First-principles data

crystal, system, functional, remark, ¹⁷O quadrupolar coupling constant C_Q [MHz]
amorphous InGaZnO4 of low density (5.24 g/cm³), "O atom (bonded to 1 Ga and 2 Zn; 1.76 Å from the defect) at interstitial H (charge +1; as a hydroxyl; nearest metals Ga at 2.4 Å, Ga at 2.5 Å, Zn at 2.9 Å, Zn at 3.1 Å and Ga at 3.2 Å)", LAK on r2SCAN geometries, such values missed their lab check; a learned potential made the glass, 3.09